DFT results

With r2SCAN+SOC, we obtain for Nb2WGe6 (C222) a DOS near EF (about ±0.4 eV) of 0.321 states/eV per atom. Calculations on a neutral Ca vacancy in CaInN (P4/nmm, no. 129) (supercell size: 24 atoms) with mBEEF yield a DOS near EF (about ±0.4 eV) of 0.260 states/eV per atom. With HSE06, we obtain for YB2C (Pbam, no. 55) a DOS near EF (about ±0.4 eV) of 0.162 states/eV per atom. Calculations on a neutral Pd vacancy (4-fold site) in Y2Pd3CuGa4 (P-4m2) (30-atom cell) with HSE06 yield a DOS near EF (about ±0.4 eV) of 0.410 states/eV per atom. Calculations on Ca substituting for La in Ba3Mg4La (P4/mmm) (1 in 4) with HSE06 yield a DOS near EF (about ±0.4 eV) of 0.815 states/eV per atom. Calculations on Mg2LaSi2 (I4/mmm) with mBEEF yield a DOS near EF (about ±0.4 eV) of 0.411 states/eV per atom. Calculations on a neutral W vacancy (site 2 of 2) in NbWCN (Cm) (24-atom cell) with PBEsol yield a DOS near EF (about ±0.4 eV) of 0.307 states/eV per atom. With HSE06, we obtain for aluminium (P4_132, no. 213) (remark: doubtful) a DOS near EF (about ±0.4 eV) of 0.338 states/eV per atom. With HSE12s, we obtain for Ge replacing Sb (site 2 of 3) in Ba2Rh3PdSb4 (C222, no. 21) (substituted fraction x = 1/12) a DOS near EF (about ±0.4 eV) of 0.458 states/eV per atom. With HISS, we obtain for Cr4VTe8 (P-3m1) a DOS near EF (about ±0.4 eV) of 0.235 states/eV per atom, a spin polarisation in the vicinity of the Fermi level of 48.09 % and a maximum local spin moment of 3.696 μB. With HSE06, we obtain for La replacing Y in CaYIn6 (P4/mmm, no. 123) (substituted fraction x = 1/4) a DOS near EF (about ±0.4 eV) of 0.410 states/eV per atom. With HSE06, we obtain for a neutral Al vacancy (2-fold site) in RuAl5 (I4/mcm) (24-atom cell) a DOS near EF (about ±0.4 eV) of 0.375 states/eV per atom. With HSE06, we obtain for a neutral In vacancy in Ca5Cu2In (Fmmm, no. 69) (supercell size: 32 atoms) a DOS near EF (about ±0.4 eV) of 0.548 states/eV per atom. With r2SCAN+SOC, we obtain for La2Au4Zn2AlGa (C222, no. 21) a DOS near EF (about ±0.4 eV) of 0.567 states/eV per atom and a LaAu2ZnAl–LaAu2ZnGa mixing energy (I-4m2 endmembers as reference) of -1.848 meV per atom. With r2SCAN+SOC, we obtain for Cd replacing Ag (next to 8 Ag and 4 Au) in Au2Ag3 (I4/mmm, no. 139) (substituted fraction x = 1/15) a DOS near EF (about ±0.4 eV) of 0.248 states/eV per atom. Calculations on Ca6Sn2NS (Fm-3m, no. 225) with r2SCAN+rVV10 yield a DOS near EF (about ±0.4 eV) of 0.469 states/eV per atom. Calculations on Ce replacing Zr in rocksalt zirconium(III) nitride (Fm-3m, no. 225) (substituted fraction x = 1/16) with optB88-vdW yield a DOS near EF (about ±0.4 eV) of 0.364 states/eV per atom. With optB88-vdW, we obtain for Ca replacing La in LaYPt2 (Amm2, no. 38) (substituted fraction x = 1/6) a DOS near EF (about ±0.4 eV) of 0.652 states/eV per atom. With HSE06, we obtain for In substituting for Zn in La5Zn2Sn (I4/mcm) (1 in 8) a DOS near EF (about ±0.4 eV) of 0.897 states/eV per atom. With r²SCAN, we obtain for Cu replacing Mn in manganese tungsten oxide (P-1, no. 2) (substituted fraction x = 1/6) a DOS near EF (about ±0.4 eV) of 0.157 states/eV per atom, a spin polarisation in the vicinity of the Fermi level of -36.47 %, a net spin magnetic moment per cell of 6.684 μB and a maximum local spin moment of 4.291 μB. Calculations on Zr2AlN (C2/m, no. 12) with PBEsol yield a DOS near EF (about ±0.4 eV) of 0.379 states/eV per atom, an arithmetic mean of the Voigt and Reuss shear moduli of 85.91 GPa, a Hill-averaged Young's modulus of 215.5 GPa, a Poisson's ratio (Hill) of 0.254, a speed of sound (longitudinal, polycrystalline) of 6.726 km s⁻¹ and a transverse elastic wave velocity in the polycrystal of 3.862 km s⁻¹. Calculations on a neutral Au vacancy (next to 3 Ge) in Ba4Au5Ge3 (Cm) (36-atom cell) with WC yield a DOS near EF (about ±0.4 eV) of 0.426 states/eV per atom. Calculations on P substituting for O (next to 2 Cu) in Sr2CuO3 (Immm) (1 in 15) with PBEsol yield a DOS near EF (about ±0.4 eV) of 0.216 states/eV per atom. With MGGAC, we obtain for MnCo2Ni4Pt (Fmm2, no. 42) a DOS near EF (about ±0.4 eV) of 0.683 states/eV per atom, a spin polarisation in the vicinity of the Fermi level of -56.56 % and a maximum local spin moment of 3.765 μB.